silane (SiH4) (I-43m) was studied in PET-OMat-S+D3(BJ) (machine-learned potential), where its stiffness matrix element C11 equals 8.60 GPa, its stiffness matrix element C12 equals 8.31 GPa and its stiffness matrix element C44 equals 9.10 GPa. AgMo (Pmma) was studied in SevenNet-0 (machine-learned potential) (remark: without LO-TO splitting), where its top zone-centre optical mode equals 180 cm⁻¹. CdZn7Pt (Fmm2) was studied in PBEsol, where its volume equals 15 Å³/atom. Within MS-B86bl, Mn2CoGa (P4/mmm) is found to have a formation energy from the elements of -0.2 eV per atom. Co4FeMn3 (P4/mmm) was studied in PET-OMat-S (machine-learned potential), where its VRH shear modulus G equals 92.76 GPa, its E_Hill equals 233.8 GPa, its stiffness matrix element C11 equals 252.4 GPa, its stiffness matrix element C12 equals 119.5 GPa, its stiffness matrix element C13 equals 117.4 GPa and its stiffness matrix element C33 equals 249.1 GPa. Within r2SCAN+D3(BJ), tantalum diselenide (TaSe2) (Fmm2) (+1% biaxial strain in the (010) plane) is found to have a maximum distance from Se to its first-shell neighbors of 2.602 Å and a relative change in the (010) interplanar spacing of -0.247 %. Within WC, HgLi2GeS2Se2 (Fmm2) (+2% biaxial strain in the (001) plane, other dimensions held) is found to have a calculated band gap Eg of 1.0 eV. Ta3Ru4Ti (I4/mmm) was studied in PET-OMat-S (machine-learned potential), where its stiffness matrix element C44 equals 69.12 GPa, its νH equals 0.358, its longitudinal wave velocity of the polycrystalline aggregate equals 5.046 km/s, its isotropic aggregate VS equals 2.375 km/s and its elastic-constant Debye temperature TD equals 318.1 K. Within r2SCAN, TaZrLu2N4 (P2/m) is found to have a calculated band gap Eg of 0.0 eV. WV2Si6 (C222) was studied in PBEsol, where its volume equals 13 Å³/atom. Ni2Ir3Mo5 (Cm) (at 10 GPa) was studied in r2SCAN+rVV10, where its volume equals 14 Å³/atom. ordered Mg0.5Cd0.5Cl (C2/m) was studied in HISS (remark: doubtful: it includes the strain energy of another functional's geometry), where its energy relative to the R-3m phase equals 1.45 meV per atom.